Formula	Symmetry	Functional	Result
Ca₃MoO₆	C2/m	r2SCAN	field gradient Vzz (Mo) -1.82 ×10²¹ V/m²; field gradient's asymmetry (Mo) 0.63; quadrupole coupling size (Mo) 0.970 MHz; highest NQR line (Mo) 0.273 MHz
Ca₅Pd₂Bi	I4/mcm	r2SCAN	field gradient Vzz (Pd) -5.96 ×10²¹ V/m²; field gradient's asymmetry (Pd) 0.56; quadrupole coupling size (Pd) 95.1 MHz; highest NQR line (Pd) 27.1 MHz; field gradient Vzz (Bi) 6.28 ×10²¹ V/m²; field gradient's asymmetry (Bi) 0.00
CsK₂SbF₆	R3	r2SCAN	field gradient Vzz (Cs) 1.85 ×10²¹ V/m²; field gradient's asymmetry (Cs) 0.00; quadrupole coupling size (Cs) 0.154 MHz; highest NQR line (Cs) 0.033 MHz; field gradient Vzz (Sb) -25.1 ×10²¹ V/m²; field gradient's asymmetry (Sb) 0.00
GdMnO3	Pnma	r2SCAN+U	field gradient Vzz (Gd) -11.9 ×10²¹ V/m²; field gradient's asymmetry (Gd) 0.28; quadrupole coupling size (Gd) 366 MHz; highest NQR line (Gd) 185 MHz; field gradient Vzz (Mn) -0.88 ×10²¹ V/m²; field gradient's asymmetry (Mn) 0.45
Mg₂CoIn₈	P4/mmm	r2SCAN	field gradient Vzz (Mg) 0.53 ×10²¹ V/m²; field gradient's asymmetry (Mg) 0.00; quadrupole coupling size (Mg) 2.53 MHz; highest NQR line (Mg) 0.759 MHz; field gradient Vzz (Co) 1.15 ×10²¹ V/m²; field gradient's asymmetry (Co) 0.00
Cs₂Mg₂Te₃	C2/m	r2SCAN+rVV10	field gradient Vzz (Cs) 7.36 ×10²¹ V/m²; field gradient's asymmetry (Cs) 0.67; quadrupole coupling size (Cs) 0.611 MHz; highest NQR line (Cs) 0.125 MHz; field gradient Vzz (Mg) -0.50 ×10²¹ V/m²; field gradient's asymmetry (Mg) 0.74
MgV₅Ru₆	Immm	r2SCAN	field gradient Vzz (Mg) -0.15 ×10²¹ V/m²; field gradient's asymmetry (Mg) 0.07; quadrupole coupling size (Mg) 0.712 MHz; highest NQR line (Mg) 0.213 MHz
BaAu₂SiS₄	I222	r2SCAN+rVV10	field gradient Vzz (S) -10.7 ×10²¹ V/m²; field gradient's asymmetry (S) 0.71; quadrupole coupling size (S) 18.0 MHz; highest NQR line (S) 9.71 MHz
Tl₂ReCl₅F	I4mm	r2SCAN+rVV10	field gradient Vzz (Tl) 3.97 ×10²¹ V/m²; field gradient's asymmetry (Tl) 0.07; field gradient Vzz (Re) -11.0 ×10²¹ V/m²; field gradient's asymmetry (Re) 0.01; quadrupole coupling size (Re) 516 MHz; highest NQR line (Re) 155 MHz
Sr₄Ca₅	I4/mmm	r2SCAN	field gradient Vzz (Sr) -0.16 ×10²¹ V/m²; field gradient's asymmetry (Sr) 0.94; quadrupole coupling size (Sr) 1.16 MHz; highest NQR line (Sr) 0.180 MHz
Rb₂AsHCl₆	Cm	r2SCAN+rVV10	field gradient Vzz (Rb) -1.40 ×10²¹ V/m²; field gradient's asymmetry (Rb) 0.52; quadrupole coupling size (Rb) 4.53 MHz; highest NQR line (Rb) 2.37 MHz; field gradient Vzz (As) -6.45 ×10²¹ V/m²; field gradient's asymmetry (As) 0.20
Fe4RhPd	F-43m	r2SCAN	field gradient Vzz (Fe) -6.63 ×10²¹ V/m²; field gradient's asymmetry (Fe) 0.00; field gradient Vzz (Rh) 0.00 ×10²¹ V/m²; field gradient Vzz (Pd) 0.00 ×10²¹ V/m²
ScCo₄Al	F-43m	r2SCAN	field gradient Vzz (Sc) 0.00 ×10²¹ V/m²; field gradient Vzz (Co) -3.63 ×10²¹ V/m²; field gradient's asymmetry (Co) 0.00; quadrupole coupling size (Co) 36.9 MHz; highest NQR line (Co) 7.90 MHz; field gradient Vzz (Al) 0.00 ×10²¹ V/m²
Ti6FeZn5	Immm	r2SCAN	field gradient Vzz (Fe) -0.61 ×10²¹ V/m²; field gradient's asymmetry (Fe) 0.45
IrPdPt₃	P-1	r2SCAN	field gradient Vzz (Pd) 0.90 ×10²¹ V/m²; field gradient's asymmetry (Pd) 0.86; quadrupole coupling size (Pd) 14.4 MHz; highest NQR line (Pd) 3.91 MHz
SrMg₂Au₂In	P-3m1	r2SCAN	field gradient Vzz (Sr) -1.45 ×10²¹ V/m²; field gradient's asymmetry (Sr) 0.00; quadrupole coupling size (Sr) 10.7 MHz; highest NQR line (Sr) 1.78 MHz; field gradient Vzz (Mg) 1.55 ×10²¹ V/m²; field gradient's asymmetry (Mg) 0.00